First-principles data

monoclinic LiS₈ (C2); HSE06 hybrid DFT (remark: doubtful: it includes the strain energy of another functional's geometry); heat of formation: 0.03 eV atom⁻¹
monoclinic Li₂ThGeSe₄ (P2/m); revTPSS (remark: doubtful: it includes the strain energy of another functional's geometry); heat of formation: -1.22 eV atom⁻¹
monoclinic CuAgBi₂O₄ (C2/m); HSE06 hybrid DFT; heat of formation: -0.77 eV atom⁻¹
monoclinic Ag₂TlInI₄ (P2/m); DFT (PBEsol); heat of formation: -0.46 eV atom⁻¹
tetragonal Rb₅CuO₂Te (P4/mmm); WC (remark: doubtful: it includes the strain energy of another functional's geometry); heat of formation: -1.04 eV atom⁻¹
hexagonal KZnSb (P6̄m2); HSE06 hybrid DFT; heat of formation: -0.47 eV atom⁻¹
SrYPtGa (Amm2); DFT-LDA; heat of formation: -0.77 eV atom⁻¹
RbInPH (P63mc); mBEEF; heat of formation: -0.39 eV atom⁻¹
IrCuAl4 (C2/m); DFT (PBEsol); heat of formation: -0.39 eV atom⁻¹
ReWSe3Te (P3m1); DFT-LDA; heat of formation: -0.27 eV atom⁻¹
monoclinic Ga₅N₄Sb (Cm); r2SCAN meta-GGA; heat of formation: -0.23 eV atom⁻¹
Ga3AlP3As (Cm); MS2 (remark: doubtful: it includes the strain energy of another functional's geometry); heat of formation: -0.48 eV atom⁻¹